PBEsol predicts that ordered KSe$_{0.5}$S$_{0.5}$ in P6$_3$mc, No. 186 (remark: without LO-TO splitting) has a highest zone-center phonon frequency of 356 cm-1.